First-principles data

| formula | system | method | remark | core-level Al 2p3/2 binding energy (from the vacuum level of the adsorbate-free surface, calibrated to one measured line) [eV] |
|---|---|---|---|---|
| bare non-crystalline Al2O3 | surface Al atom (bonded to 3 O, and to Cl of the adsorbate; 0.1 Å below the adsorbate-free surface's top heavy atom) beside reacted BCl3 (split into BCl2 (on Al and O) and Cl (on Al)), coverage 0.90 × 10¹⁴ cm⁻² | r2SCAN ΔSCF on r2SCAN+rVV10 geometries | its lab check passed, but had no case like this; one small patch, and a learned potential made the glass; its calibration, in a metal, may not carry over; other products may be lower | 80.68 |